DFT results

- α-quartz SiO2 (P3221), Sb on Si's site, charge -1, atom: Sb with 4 O at 1.98 to 2.09 Å, part of the defect: r2SCAN ΔSCF (remark: such values missed their lab check, which had only other elements) core-level Sb 3d binding-energy shift (relative to Sb on Si's site at charge +1) -4.82 eV, initial-state part of the Sb 3d shift (relative to Sb on Si's site at charge +1) -4.89 eV, final-state (screening) part of the Sb 3d shift (relative to Sb on Si's site at charge +1) 0.07 eV
- diamond cubic Si (Fd-3m), Ga on Si's site next to Sb on Si's site, charge 0, atom: Sb with 3 Si at 2.55 Å and 1 Ga at 2.60 Å, part of the defect: HSE06 ΔSCF on r2SCAN geometries (remark: such values missed their lab check, which had only other elements; one k-point can split like atoms by about 0.3 eV) core-level Sb 3d binding-energy shift (relative to Sb on Si's site at charge +1) -0.67 eV
- β-Ga<sub>2</sub>O<sub>3</sub>, Sb<sub>Ga</sub>, charge 0, on the Ga site with 6 O at 1.94 to 2.07 Å, atom: Sb with 6 O at 2.12 to 2.37 Å, part of the defect: HSE06 ΔSCF on r2SCAN geometries (remark: such values missed their lab check, which had only other elements) core-level Sb 3d binding-energy shift (relative to Sb on Ga's site at charge +2) -2.55 eV
- β-Si<sub>3</sub>N<sub>4</sub>, Sb<sub>N</sub>, charge +2, on the N site with 3 Si at 1.73 Å, atom: Sb with 5 N at 2.33 to 3.00 Å and 3 Si at 2.36 Å, part of the defect: PBEsol ΔSCF on r2SCAN geometries (remark: such values missed their lab check, which had only other elements) core-level Sb 3d binding-energy shift (relative to Sb on Si's site at charge +1) -1.80 eV
- rutile SnO<sub>2</sub> (P4<sub>2</sub>/mnm), Sb<sub>Sn</sub>–V<sub>O</sub> complex, charge +1, atom: Sb with 5 O at 2.07 to 2.13 Å, part of the defect: PBEsol ΔSCF on r2SCAN geometries (remark: such values missed their lab check, which had only other elements) core-level Sb 3d binding-energy shift (relative to Sb on Sn's site at charge +1) -1.01 eV